Relaxed structures from a DFT study of SiH3Cl adsorbed on Si-terminated TaSi2(10-12) precovered with 15.7 F per nm²

They can include metastable forms and reference structures, such as a clean host or a free molecule. Learned potentials proposed many of the starting structures, and made any amorphous part.

A slab (ClF24H3Si61Ta27), relaxed in rev-vdW-DF2 with the first 45 atoms held:
116
Lattice="14.3049 0 0 -4.6427 10.6756 0 0 0 27.5" pbc="T T F"
Si 10.787 1.638 6
Si 6.519 2.264 6.038
Si -0.298 5.197 6
Si 9.74 5.822 6.038
Si 2.923 8.755 6
Si -1.344 9.381 6.038
Si 13.721 0.529 6.488
Si 2.636 4.087 6.488
Si 5.857 7.646 6.488
Ta 8.317 0.564 6.88
Si 4.068 1.101 6.86
Ta 11.538 4.123 6.88
Si 7.289 4.66 6.86
Ta 0.454 7.681 6.88
Si 10.509 8.218 6.86
Ta 0.257 3.004 7.31
Ta 3.478 6.563 7.31
Ta 6.698 10.121 7.31
Ta 1.67 0.107 7.74
Ta 4.891 3.665 7.74
Ta 8.112 7.224 7.74
Si 9.069 3.049 7.759
Si -2.015 6.607 7.759
Si 1.205 10.166 7.759
Si 12.182 1.921 8.132
Si 1.098 5.48 8.132
Si 4.319 9.038 8.132
Si 6.761 2.045 8.581
Si 2.493 2.671 8.62
Si 9.981 5.604 8.581
Si 5.714 6.229 8.62
Si -1.103 9.162 8.581
Si 8.935 9.788 8.62
Si 9.695 0.936 9.069
Si -1.389 4.494 9.069
Si 1.831 8.053 9.069
Si 0.042 1.508 9.442
Si 3.263 5.067 9.442
Si 6.483 8.625 9.442
Ta 4.291 0.971 9.461
Ta 7.512 4.53 9.461
Ta 10.733 8.088 9.461
Ta 10.536 3.411 9.891
Ta -0.548 6.97 9.891
Ta 2.672 10.528 9.891
Ta 11.934 0.534 10.326
Ta 0.841 4.077 10.302
Ta 4.081 7.648 10.291
Si -2.834 10.543 10.342
Si 5.055 3.455 10.358
Si 8.267 6.994 10.386
Si 8.171 2.349 10.716
Si 0.291 9.451 10.686
Si 11.366 5.899 10.761
Si 2.742 2.455 11.152
Si 5.95 6.023 11.23
Si 9.17 9.565 11.181
Si 4.956 10.233 11.188
Si 12.8 3.111 11.253
Si 1.714 6.62 11.259
Si 5.674 1.395 11.643
Si 8.887 4.931 11.672
Si -2.215 8.497 11.651
Ta 0.349 1.383 11.963
Ta 3.516 4.889 11.954
Ta 6.694 8.479 12.012
Si 10.291 1.95 12.078
Si -0.789 5.449 12.11
Si 2.467 8.988 12.096
Ta 3.303 0.246 12.396
Ta 6.593 3.802 12.474
Ta 9.823 7.383 12.482
Ta 7.894 0.869 12.803
Ta 0.049 7.968 12.785
Ta 11.111 4.403 12.883
Si 4.192 7.16 12.919
Si 12.364 0.832 12.979
Si 1.267 4.603 13.151
Si 0.91 10.285 13.416
F 0.844 2.959 13.575
Si 4.55 9.318 13.607
F 7.296 9.975 13.674
Si 3.853 3.406 14.012
Si -3.899 10.617 14.047
F 3.378 1.762 14.065
Si 7.09 7.015 14.1
F 9.74 9.065 14.127
F 6.581 5.401 14.183
F 5.453 3.052 14.389
F 8.705 6.651 14.415
F -2.312 10.123 14.359
Si 12.12 2.595 14.55
Si 8.207 3.227 14.506
Si -2.857 6.98 14.511
F -1.307 7.638 14.531
F 6.496 0.385 14.609
F 9.637 4.091 14.623
F 1.119 7.316 14.621
F 8.751 1.654 14.753
F 11.856 5.412 14.879
F 4.829 9.569 15.18
Si 1.22 5.75 15.25
F -0.885 2.986 15.421
F 0.352 0.453 15.508
F 3.332 3.706 15.503
F 6.652 7.477 15.565
F 11.143 2.041 15.714
F 10.967 7.494 15.943
F 7.632 3.532 15.962
F -0.022 5.659 16.234
F 2.488 6.002 16.174
Cl -0.161 9.823 16.73
H 2.606 8.966 16.798
H 6.869 0.593 17.555
Si 1.737 9.868 17.598
H 1.596 9.38 18.993

A slab (ClF24H3Si61Ta27), relaxed in rev-vdW-DF2 with the first 45 atoms held:
116
Lattice="14.3049 0 0 -4.6427 10.6756 0 0 0 27.5" pbc="T T F"
Si 10.787 1.638 6
Si 6.519 2.264 6.038
Si -0.298 5.197 6
Si 9.74 5.822 6.038
Si 2.923 8.755 6
Si -1.344 9.381 6.038
Si 13.721 0.529 6.488
Si 2.636 4.087 6.488
Si 5.857 7.646 6.488
Ta 8.317 0.564 6.88
Si 4.068 1.101 6.86
Ta 11.538 4.123 6.88
Si 7.289 4.66 6.86
Ta 0.454 7.681 6.88
Si 10.509 8.218 6.86
Ta 0.257 3.004 7.31
Ta 3.478 6.563 7.31
Ta 6.698 10.121 7.31
Ta 1.67 0.107 7.74
Ta 4.891 3.665 7.74
Ta 8.112 7.224 7.74
Si 9.069 3.049 7.759
Si -2.015 6.607 7.759
Si 1.205 10.166 7.759
Si 12.182 1.921 8.132
Si 1.098 5.48 8.132
Si 4.319 9.038 8.132
Si 6.761 2.045 8.581
Si 2.493 2.671 8.62
Si 9.981 5.604 8.581
Si 5.714 6.229 8.62
Si -1.103 9.162 8.581
Si 8.935 9.788 8.62
Si 9.695 0.936 9.069
Si -1.389 4.494 9.069
Si 1.831 8.053 9.069
Si 0.042 1.508 9.442
Si 3.263 5.067 9.442
Si 6.483 8.625 9.442
Ta 4.291 0.971 9.461
Ta 7.512 4.53 9.461
Ta 10.733 8.088 9.461
Ta 10.536 3.411 9.891
Ta -0.548 6.97 9.891
Ta 2.672 10.528 9.891
Ta 11.931 0.521 10.312
Ta 0.873 4.077 10.341
Si 8.276 7.026 10.334
Ta 4.081 7.609 10.302
Si 5.043 3.443 10.373
Si -2.857 10.566 10.41
Si 8.188 2.316 10.664
Si 11.376 5.875 10.685
Si 0.331 9.463 10.745
Si 2.765 2.43 11.233
Si 12.749 2.987 11.192
Si 5.911 5.946 11.207
Si 1.713 6.663 11.191
Si 9.152 9.585 11.229
Si 4.917 10.205 11.281
Si 5.64 1.345 11.633
Si -2.108 8.484 11.622
Si 8.855 4.937 11.732
Ta 3.454 4.932 11.949
Ta 6.721 8.476 11.882
Si 10.273 1.87 11.984
Si 2.502 9.025 12.049
Si -0.709 5.517 12.088
Ta 0.191 1.326 12.177
Ta 3.411 0.271 12.524
Ta 6.666 3.707 12.46
Ta 9.739 7.323 12.516
Ta 7.859 0.894 12.78
Ta 11.131 4.461 12.844
Ta 0.127 7.971 12.842
Si 0.946 4.025 12.968
Si 4.498 7.977 13.048
Si 7.263 6.439 13.238
Si -2.223 6.768 13.446
F 3.973 6.371 13.582
F 7.166 9.667 13.637
Si 9.066 3.087 13.675
Si -1.079 3.106 13.773
F 3.84 3.799 13.755
Si 12.597 0.466 13.875
F 9.86 8.966 14.236
F -2.191 9.767 14.213
F 11.244 1.269 14.318
Si 3.457 2.216 14.311
F 6.264 3.831 14.309
H 9.205 6.736 14.275
Si -3.709 10.511 14.252
H 11.854 3.896 14.431
F 1.361 6.775 14.42
F 6.495 0.679 14.611
F -1.228 7.461 14.641
F 0.981 9.017 14.589
Si 0.362 10.584 14.552
F 4.254 10.65 14.617
F 6.826 6.309 14.789
Si 1.36 5.215 14.944
Si 10.27 5.7 14.972
F 2.117 2.616 15.143
Si 4.397 9.065 15.124
F 9.034 2.642 15.234
F 13.022 0.07 15.386
F -0.831 2.776 15.351
F 4.536 2.291 15.505
H 11.169 6.654 15.7
F 1.109 0.23 15.788
F 2.685 5.163 15.806
F 0.145 5.192 15.965
F 5.725 9.079 15.988
F 3.192 8.867 16.141
F -0.14 10.518 16.066
Cl 9.037 5.193 16.552

A slab (ClF24H3Si61Ta27), relaxed in rev-vdW-DF2 with the first 45 atoms held:
116
Lattice="14.3049 0 0 -4.6427 10.6756 0 0 0 27.5" pbc="T T F"
Si 10.787 1.638 6
Si 6.519 2.264 6.038
Si -0.298 5.197 6
Si 9.74 5.822 6.038
Si 2.923 8.755 6
Si -1.344 9.381 6.038
Si 13.721 0.529 6.488
Si 2.636 4.087 6.488
Si 5.857 7.646 6.488
Ta 8.317 0.564 6.88
Si 4.068 1.101 6.86
Ta 11.538 4.123 6.88
Si 7.289 4.66 6.86
Ta 0.454 7.681 6.88
Si 10.509 8.218 6.86
Ta 0.257 3.004 7.31
Ta 3.478 6.563 7.31
Ta 6.698 10.121 7.31
Ta 1.67 0.107 7.74
Ta 4.891 3.665 7.74
Ta 8.112 7.224 7.74
Si 9.069 3.049 7.759
Si -2.015 6.607 7.759
Si 1.205 10.166 7.759
Si 12.182 1.921 8.132
Si 1.098 5.48 8.132
Si 4.319 9.038 8.132
Si 6.761 2.045 8.581
Si 2.493 2.671 8.62
Si 9.981 5.604 8.581
Si 5.714 6.229 8.62
Si -1.103 9.162 8.581
Si 8.935 9.788 8.62
Si 9.695 0.936 9.069
Si -1.389 4.494 9.069
Si 1.831 8.053 9.069
Si 0.042 1.508 9.442
Si 3.263 5.067 9.442
Si 6.483 8.625 9.442
Ta 4.291 0.971 9.461
Ta 7.512 4.53 9.461
Ta 10.733 8.088 9.461
Ta 10.536 3.411 9.891
Ta -0.548 6.97 9.891
Ta 2.672 10.528 9.891
Ta 0.832 4.03 10.238
Ta 11.939 0.533 10.331
Ta 4.085 7.641 10.26
Si -2.826 10.536 10.345
Si 5.05 3.455 10.388
Si 8.28 6.999 10.393
Si 8.175 2.348 10.729
Si 11.359 5.883 10.748
Si 0.293 9.457 10.683
Si 2.763 2.463 11.197
Si 12.771 3.066 11.248
Si 5.975 6.019 11.234
Si 1.726 6.624 11.201
Si 9.175 9.546 11.174
Si 4.966 10.223 11.184
Si 5.683 1.385 11.651
Si 8.899 4.923 11.672
Si -2.194 8.489 11.659
Ta 0.345 1.355 11.95
Ta 6.703 8.471 12.021
Si 10.297 1.945 12.091
Ta 3.469 4.933 12.149
Si -0.817 5.432 12.08
Si 2.488 8.999 12.068
Ta 3.306 0.235 12.407
Ta 6.607 3.808 12.487
Ta 9.857 7.371 12.49
Ta 7.911 0.859 12.812
Si 1.137 4.271 12.762
Si 4.314 7.321 12.792
Ta 0.106 7.943 12.758
Ta 11.123 4.383 12.882
Si 12.383 0.831 13.033
Si 0.918 10.264 13.419
F 0.753 2.877 13.64
Si 4.548 9.42 13.703
F 7.315 9.942 13.675
Si -3.895 10.57 14.023
F 3.384 1.729 14.135
Si 3.913 3.345 14.127
Si 7.126 7.017 14.114
F 9.748 9.019 14.13
F 6.561 5.42 14.191
F -2.308 10.07 14.35
F 5.529 2.96 14.354
Si 2.535 5.915 14.445
F 8.74 6.618 14.401
F 1.479 7.265 14.374
Si 8.218 3.28 14.512
Si -2.739 6.956 14.491
F -1.139 7.529 14.535
F 6.487 0.365 14.617
Si 12.067 2.546 14.595
F 9.665 4.117 14.626
F 8.7 1.697 14.775
F 11.934 5.38 14.874
F 1.412 5.022 15.229
F 4.874 9.477 15.281
F 0.363 0.436 15.475
F -0.968 2.97 15.488
F 3.478 6.43 15.635
F 6.729 7.482 15.586
F 11.046 2.044 15.744
F 3.571 3.614 15.671
F -3.204 7.508 15.915
F 7.646 3.619 15.963
Cl -0.18 9.8 16.695
H 2.575 8.907 16.806
H 6.853 0.536 17.565
Si 1.705 9.815 17.595
H 1.531 9.327 18.986

A slab (ClF24H3Si61Ta27), relaxed in rev-vdW-DF2 with the first 45 atoms held:
116
Lattice="14.3049 0 0 -4.6427 10.6756 0 0 0 27.5" pbc="T T F"
Si 10.787 1.638 6
Si 6.519 2.264 6.038
Si -0.298 5.197 6
Si 9.74 5.822 6.038
Si 2.923 8.755 6
Si -1.344 9.381 6.038
Si 13.721 0.529 6.488
Si 2.636 4.087 6.488
Si 5.857 7.646 6.488
Ta 8.317 0.564 6.88
Si 4.068 1.101 6.86
Ta 11.538 4.123 6.88
Si 7.289 4.66 6.86
Ta 0.454 7.681 6.88
Si 10.509 8.218 6.86
Ta 0.257 3.004 7.31
Ta 3.478 6.563 7.31
Ta 6.698 10.121 7.31
Ta 1.67 0.107 7.74
Ta 4.891 3.665 7.74
Ta 8.112 7.224 7.74
Si 9.069 3.049 7.759
Si -2.015 6.607 7.759
Si 1.205 10.166 7.759
Si 12.182 1.921 8.132
Si 1.098 5.48 8.132
Si 4.319 9.038 8.132
Si 6.761 2.045 8.581
Si 2.493 2.671 8.62
Si 9.982 5.604 8.581
Si 5.714 6.229 8.62
Si -1.103 9.162 8.581
Si 8.935 9.788 8.62
Si 9.695 0.936 9.069
Si -1.389 4.494 9.069
Si 1.831 8.053 9.069
Si 0.042 1.508 9.442
Si 3.263 5.067 9.442
Si 6.483 8.625 9.442
Ta 4.291 0.971 9.461
Ta 7.512 4.53 9.461
Ta 10.733 8.088 9.461
Ta 10.536 3.411 9.891
Ta -0.548 6.97 9.891
Ta 2.672 10.528 9.891
Ta 11.926 0.512 10.283
Si 5.024 3.445 10.34
Ta 0.842 4.069 10.266
Ta 4.093 7.653 10.304
Si 8.282 7.02 10.351
Si -2.823 10.553 10.352
Si 8.176 2.359 10.732
Si 11.356 5.888 10.728
Si 0.294 9.454 10.697
Si 2.752 2.484 11.192
Si 5.949 6.045 11.175
Si 1.736 6.659 11.193
Si 9.187 9.612 11.193
Si 12.807 3.078 11.251
Si 4.928 10.237 11.251
Si 8.919 4.934 11.618
Si 5.673 1.388 11.69
Si -2.217 8.479 11.662
Ta 6.775 8.518 11.924
Ta 0.345 1.386 11.977
Ta 3.55 4.935 11.984
Si 10.351 1.884 12.078
Si -0.836 5.449 12.121
Si 2.469 9.008 12.105
Ta 3.337 0.226 12.393
Ta 6.631 3.86 12.394
Ta 9.771 7.368 12.423
Ta 11.134 4.369 12.846
Ta 0.096 7.97 12.796
Ta 7.911 0.988 12.88
Si 1.224 4.503 12.864
Si 12.395 0.875 13.007
Si 4.501 8.023 13.001
Si 7.112 6.391 13.515
F 0.789 2.995 13.604
F 3.979 6.465 13.572
F 7.274 10.004 13.599
Si 1.009 10.286 13.614
Si -3.853 10.572 14.035
F 3.426 1.804 14.101
Si 3.895 3.432 14.064
F 9.866 8.994 14.149
Si -2.712 6.511 14.178
F 8.671 6.622 14.261
F -2.232 10.147 14.334
F -1.386 7.569 14.435
F 5.482 3.125 14.49
Si 8.021 3.639 14.519
F 9.619 4.143 14.523
Si 4.167 9.845 14.564
F 12.173 1.473 14.75
F 8.302 1.998 14.883
F 6.286 6.475 14.916
Si 12.167 3.266 15.036
Si 1.16 6.935 15.014
F 5.593 0.199 15.142
F 0.426 0.43 15.498
F 3.3 3.883 15.478
F 5.462 10.07 15.495
F -0.676 3.386 15.659
F 11.114 6.575 15.716
F 2.569 6.668 15.705
F 3.114 9.268 15.665
F 0.187 5.962 15.849
F 7.605 4.12 15.98
H 0.738 8.355 16.203
F 11.224 3.18 16.325
Cl -1.543 9.461 17.524
Si 0.402 8.849 17.623
H 1.315 9.976 17.914
H 0.549 7.68 18.522

A slab (ClF24H3Si61Ta27), relaxed in rev-vdW-DF2 with the first 45 atoms held:
116
Lattice="14.3049 0 0 -4.6427 10.6756 0 0 0 27.5" pbc="T T F"
Si 10.787 1.638 6
Si 6.519 2.264 6.038
Si -0.298 5.197 6
Si 9.74 5.822 6.038
Si 2.923 8.755 6
Si -1.344 9.381 6.038
Si 13.721 0.529 6.488
Si 2.636 4.087 6.488
Si 5.857 7.646 6.488
Ta 8.317 0.564 6.88
Si 4.068 1.101 6.86
Ta 11.538 4.123 6.88
Si 7.289 4.66 6.86
Ta 0.454 7.681 6.88
Si 10.509 8.218 6.86
Ta 0.257 3.004 7.31
Ta 3.478 6.563 7.31
Ta 6.698 10.121 7.31
Ta 1.67 0.107 7.74
Ta 4.891 3.665 7.74
Ta 8.112 7.224 7.74
Si 9.069 3.049 7.759
Si -2.015 6.607 7.759
Si 1.205 10.166 7.759
Si 12.182 1.921 8.132
Si 1.098 5.48 8.132
Si 4.319 9.038 8.132
Si 6.761 2.045 8.581
Si 2.493 2.671 8.62
Si 9.981 5.604 8.581
Si 5.714 6.229 8.62
Si -1.103 9.162 8.581
Si 8.935 9.788 8.62
Si 9.695 0.936 9.069
Si -1.389 4.494 9.069
Si 1.831 8.053 9.069
Si 0.042 1.508 9.442
Si 3.263 5.067 9.442
Si 6.483 8.625 9.442
Ta 4.291 0.971 9.461
Ta 7.512 4.53 9.461
Ta 10.733 8.088 9.461
Ta 10.536 3.411 9.891
Ta -0.548 6.97 9.891
Ta 2.672 10.528 9.891
Ta 11.926 0.525 10.306
Ta 0.887 4.085 10.335
Si 8.257 7.031 10.307
Ta 4.076 7.611 10.31
Si 5.032 3.441 10.362
Si -2.855 10.565 10.417
Si 8.19 2.32 10.688
Si 11.383 5.884 10.664
Si 0.334 9.462 10.755
Si 2.752 2.419 11.22
Si 12.767 3.008 11.156
Si 5.921 5.995 11.22
Si 1.699 6.652 11.195
Si 9.136 9.622 11.221
Si 4.918 10.209 11.306
Si -2.1 8.451 11.624
Si 5.644 1.359 11.658
Si 8.85 4.961 11.745
Ta 3.438 4.923 11.948
Ta 6.732 8.474 11.9
Si 10.314 1.889 12.006
Si -0.757 5.499 12.089
Si 2.491 9.027 12.07
Ta 0.181 1.346 12.185
Ta 9.777 7.385 12.364
Ta 3.408 0.259 12.51
Ta 6.578 3.799 12.453
Ta 7.853 0.86 12.821
Ta 11.125 4.409 12.756
Ta 0.105 7.955 12.852
Si 0.895 3.978 12.986
Si 4.497 7.958 13.054
Si 7.427 6.439 13.246
Si 8.898 3.109 13.463
Si -2.312 6.689 13.483
F 3.964 6.357 13.592
F 7.147 9.709 13.626
Si -1.207 3.176 13.824
F 3.732 3.766 13.753
Si 12.519 0.547 13.865
F -2.253 9.759 14.139
F 9.83 8.85 14.218
Si 3.422 2.177 14.321
F 6.089 4.062 14.263
Si -3.801 10.439 14.275
F 11.151 1.25 14.427
F 1.302 6.741 14.417
F 6.465 0.618 14.631
F 0.916 8.977 14.628
Si 0.319 10.552 14.56
F 9.811 3.913 14.652
F -1.347 7.429 14.668
F 4.22 10.628 14.663
F 7.415 6.229 14.851
Si 1.317 5.181 14.954
Si 4.369 9.033 15.135
F 2.109 2.519 15.213
F 13.05 0.092 15.338
F -1.021 2.866 15.413
F 4.564 2.286 15.456
F 1.091 0.067 15.825
F 2.661 5.14 15.791
F 0.136 5.181 16.012
F 5.697 9.032 16.003
F 3.166 8.806 16.148
F -0.206 10.515 16.069
Cl 8.051 2.143 17.056
H 9.765 4.226 18.124
Si 9.059 3.028 18.647
H 10.023 2.036 19.189
H 8.05 3.406 19.668

A slab (F24Si60Ta27), relaxed in rev-vdW-DF2 with the first 45 atoms held:
111
Lattice="14.3049 0 0 -4.6427 10.6756 0 0 0 27.5" pbc="T T F"
Si 10.787 1.638 6
Si 6.519 2.264 6.038
Si -0.298 5.197 6
Si 9.74 5.822 6.038
Si 2.923 8.755 6
Si -1.344 9.381 6.038
Si 13.721 0.529 6.488
Si 2.636 4.087 6.488
Si 5.857 7.646 6.488
Ta 8.317 0.564 6.88
Si 4.068 1.101 6.86
Ta 11.538 4.123 6.88
Si 7.289 4.66 6.86
Ta 0.454 7.681 6.88
Si 10.509 8.218 6.86
Ta 0.257 3.004 7.31
Ta 3.478 6.563 7.31
Ta 6.698 10.121 7.31
Ta 1.67 0.107 7.74
Ta 4.891 3.665 7.74
Ta 8.112 7.224 7.74
Si 9.069 3.049 7.759
Si -2.015 6.607 7.759
Si 1.205 10.166 7.759
Si 12.182 1.921 8.132
Si 1.098 5.48 8.132
Si 4.319 9.038 8.132
Si 6.761 2.045 8.581
Si 2.493 2.671 8.62
Si 9.981 5.604 8.581
Si 5.714 6.229 8.62
Si -1.103 9.162 8.581
Si 8.935 9.788 8.62
Si 9.695 0.936 9.069
Si -1.389 4.494 9.069
Si 1.831 8.053 9.069
Si 0.042 1.508 9.442
Si 3.263 5.067 9.442
Si 6.483 8.625 9.442
Ta 4.291 0.971 9.461
Ta 7.512 4.53 9.461
Ta 10.733 8.088 9.461
Ta 10.536 3.411 9.891
Ta -0.548 6.97 9.891
Ta 2.672 10.528 9.891
Ta 11.933 0.534 10.325
Ta 0.841 4.077 10.302
Ta 4.081 7.647 10.289
Si -2.834 10.542 10.341
Si 5.055 3.456 10.358
Si 8.268 6.995 10.386
Si 8.171 2.347 10.719
Si 0.291 9.451 10.684
Si 11.366 5.899 10.761
Si 2.743 2.456 11.152
Si 5.95 6.024 11.229
Si 9.171 9.566 11.182
Si 4.954 10.233 11.19
Si 12.802 3.112 11.252
Si 1.713 6.62 11.259
Si 5.676 1.398 11.643
Si 8.888 4.931 11.671
Si -2.214 8.497 11.651
Ta 0.352 1.384 11.965
Ta 3.518 4.891 11.952
Ta 6.693 8.48 12.013
Si 10.292 1.948 12.079
Si -0.789 5.452 12.111
Si 2.474 8.983 12.094
Ta 3.305 0.246 12.392
Ta 6.593 3.804 12.475
Ta 9.825 7.382 12.482
Ta 7.894 0.87 12.811
Ta 0.049 7.969 12.786
Ta 11.112 4.402 12.882
Si 4.198 7.162 12.916
Si 12.367 0.828 12.973
Si 1.269 4.61 13.151
Si 0.922 10.285 13.399
F 0.846 2.964 13.574
Si 4.547 9.32 13.615
F 7.296 9.976 13.675
Si 3.853 3.409 14.01
F 3.392 1.759 14.06
Si 7.095 7.018 14.101
F 9.749 9.066 14.127
Si -3.891 10.618 14.05
F 6.581 5.407 14.181
F 5.453 3.064 14.394
F 8.709 6.649 14.411
F -2.304 10.129 14.373
Si 12.123 2.593 14.544
Si 8.205 3.233 14.509
Si -2.855 6.977 14.512
F -1.309 7.651 14.542
F 6.453 0.354 14.639
F 9.643 4.086 14.62
F 1.112 7.326 14.629
F 8.733 1.655 14.759
F 11.869 5.412 14.878
Si 1.241 5.756 15.248
F 4.815 9.556 15.189
F -0.886 2.985 15.418
F 0.35 0.457 15.507
F 3.316 3.698 15.498
F 6.661 7.483 15.565
F 11.143 2.026 15.698
F 10.961 7.484 15.944
F 7.635 3.554 15.962
F 2.524 6.016 16.145
F 0.009 5.648 16.243
